In experiments on WN (phase not stated), the work function is 5 eV (capacitor top electrode material). At the GGA-PBE level, a (101̄0) slab of WN (tungsten mononitride) (space group No. 186) (10.1 Å thick) shows a work function of 4.84 eV. According to DFT-LDA, the (010) surface of Ag2Ni3Sn2 (space group Cm) (10.0 Å film) has a work function of 4.77 eV. In the lab, HfN (Fm-3m) shows a work function of 3.7 eV. According to GGA-PBE, a (101̄0) slab of HfN (hafnium(III) nitride) (space group No. 194) (10.8 Å thick) has a work function of 3.83 eV. According to GGA-PBEsol, the WRuP₂(010) surface (space group No. 31) (5.8 Å thick) has a work function of 4.71 eV.